According to PBEsol, HgCd₂MgS₂Se₂ (space group Pm) has a CBM effective mass of 0.09 m0.
According to EAM (force field), PdTi₅ (space group Cmmm) has a K0 of 126 GPa.
According to r2SCAN, GaIn₂Co₃Sc₆ (space group Cmmm) has a magnetic moment of 0.24 μ_B/atom.
At the r2SCAN level, SnGaPd (space group F4̄3m) (in the unit cell of PdAlSn) shows a mean distance to the closest neighbouring atom of 2.668 Å and a mean bond length between the Ga site and its 4 nearest neighbours of 2.668 Å.
According to SevenNet-0 (machine-learned potential), AgCs₃Te (space group P6₃/m) (-1.5% uniaxial strain parallel to [0001]) has an E(ε) − E(0) of 0.901 meV/atom and a σ_uniaxial (tensile > 0) of -0.384 GPa.
At the LDA level, IrHfLiSi (space group F4̄3m) shows an orientationally averaged effective hole mass (harmonic average) of 0.653 m0, a GH of 87.23 GPa, an E_VRH of 226.6 GPa, a c11 of 262.8 GPa and a c12 of 150.2 GPa.
According to r2SCAN0, In2Ga3As2Sb3 (space group R3m) (-0.5% biaxial strain in the (10-10) plane) has an E(ε) − E(0) of 0.589 meV/atom and a mean in-plane stress (negative in compression) of -0.690 GPa.
According to PBEsol+DMFT, K2NiF4-type RuBa₂O₄ (space group I4/mmm) has a computed band-gap energy of 0.00 eV.
At the HSE06 level, Co₂GeS₄ (space group I4̄2m) shows a computed band-gap energy of 2.86 eV.
At the PBEsol level, Pb2Cd2S3Te (space group Pm) shows a frequency of the lowest Γ-point optical mode (negative values denote imaginary frequencies) of 21.49 cm⁻¹.
According to LDA, GaAuSe₂ (space group P4₂/m) has a computed Eg^dir of 2.360 eV.
According to PBEsol, RuYGe₃ (space group I4mm) (remark: without LO-TO splitting) has a highest Γ-point phonon frequency of 307 cm⁻¹.
At the r2SCAN+SOC level, AlAgPdHf (space group F4̄3m) (at 10 GPa) shows a density of states N(E) averaged over approximately EF ± 0.2 eV of 0.357 states/eV per atom and an average vF of 5.433 10⁵ m/s.
According to vdW-DF-C09, TiBaP₂ (space group R3̄m) has a density of states N(E) averaged over approximately EF ± 0.2 eV of 0.273 states/eV per atom and an average vF of 5.058 10⁵ m/s.
At the PET-OMat-S (machine-learned potential) level, zinc blende AlAs (-1.5% equibiaxial strain in (001)) shows a mean κ_lat (T = 300 K) of 73.23 W/(m·K), a phonon thermal conductivity perpendicular to the c-axis at 300 K of 71.47 W/(m·K), a phonon thermal conductivity along the c-axis at 300 K of 76.75 W/(m·K) and a mean phonon thermal conductivity κph at 300 K, excluding phonon-isotope scattering of 73.23 W/(m·K). Experimentally, unstrained AlAs (F-43m) has a thermal conductivity of 0.8 W/(cm K) (300 K) and a thermal conductivity of 0.9 W/(cm K) (300 K, lattice part). Experimentally, unstrained AlAs (sphalerite, F-43m) has a thermal conductivity of 84 W/(m K) (300 K).
According to r2SCAN, ordered W₀.₅Mo₀.₅Pt (space group P4/mmm) has a ΔEf of -0.22 eV atom⁻¹.
At the SCAN+rVV10 level, Al₂Mn₂LaC (space group P4/mmm) shows a magnetic moment of 0.86 μ_B/atom.
At the r2SCAN level, Zn₅Hg₂MgS₈ (space group P3m1) shows an a of 3.910 Å, a length of lattice vector c of 25.90 Å, a crystallographic density Dx of 4.885 g/cm3 and a mean distance to the closest neighbouring atom of 2.364 Å.
At the r2SCAN level, Ti3Au2Ga (space group P4/mmm) shows a cell volume per atom of 16.3 Å³/atom.
At the PET-OMat-S+D3(BJ) (machine-learned potential) level, Al₂GaN₃ (space group I4̄m2) (-2% equibiaxial strain in (001)) shows an E(ε) − E(0) of 7.970 meV/atom and a mean in-plane stress (negative in compression) of -6.068 GPa.
According to AK13, YSbS3 (space group P21/m) has a computed band-gap energy of 1.37 eV.
According to HSE06, NiRu₂W (space group P4/mmm) (+1% uniaxial strain parallel to [001]) has a density of states N(E) averaged over approximately EF ± 0.2 eV of 0.337 states/eV per atom, an average vF of 7.170 10⁵ m/s, an E(ε) − E(0) of 1.181 meV/atom and a σ_uniaxial (tensile > 0) of 2.867 GPa.
At the RPA@r2SCAN level, ordered VMo₀.₇₅W₀.₂₅ (space group Fmmm) shows a ΔEf of -0.08 eV atom⁻¹.
At the PBEsol level, ZnPt₂Mo (space group P4/mmm) (in the unit cell of MoRh₂Zn) shows a frequency of the lowest Γ-point optical mode (negative values denote imaginary frequencies) of 112.2 cm⁻¹.